First-principles data

1. an O vacancy with added N near the interface of amorphous SiO2 on amorphous InGaZnO4, 1.6 Å into the amorphous SiO2 from interface 1: HSE (remark: one site in one model; a nearby site is lower; a lower state of another sort isn't counted; not checked against measurements) N binding energy at fixed charge state q = +1 (free-atom reference, positive = bound) 5.16 eV
2. N-decorated O vacancy near the interface of amorphous Al$_2$O$_3$ on amorphous InGa$_3$Zn$_2$O$_8$, depth in a-Al$_2$O$_3$ = 0.7 Å, relative to interface 1: HSE (remark: one site in one model; includes a wider rearrangement of the stack; not checked against measurements) N binding energy at fixed charge state q = +1 (free-atom reference, positive = bound) 4.75 eV
3. N-decorated O vacancy near the interface of amorphous Al$_2$O$_3$ on amorphous In$_3$GaZn$_2$O$_8$, depth in a-In$_3$GaZn$_2$O$_8$ = 2.6 Å, relative to interface 1: HISS (remark: one site in one model; includes a wider rearrangement of the stack; not checked against measurements) dissociation energy for release of a free N atom, E$_F$ = E$_{CBM}$ of a-In$_3$GaZn$_2$O$_8$ 4.66 eV
4. N-decorated O vacancy near the interface of amorphous Al$_2$O$_3$ on amorphous InGaZnO$_4$, depth in a-Al$_2$O$_3$ = 0.4 Å, relative to interface 2: HISS (remark: one site in one model; includes a wider rearrangement of the stack; an unsure charge correction; a lower structure may be missing; not checked against measurements) N binding energy at fixed charge state q = +2 (free-atom reference, positive = bound) 2.23 eV, binding energy of N relative to a free N atom (positive if bound), Fermi level at the VBM of amorphous InGaZnO$_4$ 6.95 eV, binding energy with respect to atomic N (positive = exothermic binding) at E$_F$ = E$_V$ + E$_g$/2 of amorphous InGaZnO$_4$ 3.40 eV, dissociation energy for release of a free N atom, E$_F$ = E$_{CBM}$ of a-InGaZnO$_4$ 5.11 eV
5. near-interface O vacancy with N incorporated in an amorphous Al$_2$O$_3$/bixbyite In$_2$O$_3$(001) stack, depth in a-Al$_2$O$_3$ = 5.2 Å, relative to interface 1: HSE (remark: one site in one model; the defect moves or rebonds away from this site; includes a wider rearrangement of the stack; not checked against measurements) N binding energy at fixed charge state q = +1 (free-atom reference, positive = bound) 4.36 eV
6. N-decorated O vacancy near the interface of amorphous Al$_2$O$_3$ on amorphous InGaZn$_4$O$_7$, depth in a-InGaZn$_4$O$_7$ = 0.2 Å, relative to interface 2: HSE (remark: one site in one model; a lower structure may be missing; includes a wider rearrangement of the stack; not checked against measurements) binding energy of N relative to a free N atom (positive if bound), Fermi level at the VBM of amorphous InGaZn$_4$O$_7$ 4.98 eV, binding energy with respect to atomic N (positive = exothermic binding) at E$_F$ = E$_V$ + E$_g$/2 of amorphous InGaZn$_4$O$_7$ 3.74 eV
7. N-decorated O vacancy near the interface of amorphous HfO$_2$ on amorphous InGaZn$_4$O$_7$, depth in a-HfO$_2$ = 1.0 Å, relative to interface 1: r²SCAN (remark: one site in one model; the defect moves or rebonds away from this site; a lower structure may be missing; includes a wider rearrangement of the stack; not checked against measurements) N binding energy at fixed charge state q = +2 (free-atom reference, positive = bound) 1.63 eV, binding energy with respect to atomic N (positive = exothermic binding) at E$_F$ = E$_V$ + E$_g$/2 of amorphous InGaZn$_4$O$_7$ 1.63 eV
8. N-decorated O vacancy near the interface of amorphous HfO$_2$ on amorphous In$_3$GaZn$_2$O$_8$, depth in a-HfO$_2$ = 0.1 Å, relative to interface 1: r²SCAN (remark: one site in one model; a lower structure may be missing; not checked against measurements) N binding energy at fixed charge state q = +2 (free-atom reference, positive = bound) 1.42 eV, dissociation energy for release of a free N atom, E$_F$ = E$_{CBM}$ of a-In$_3$GaZn$_2$O$_8$ 2.98 eV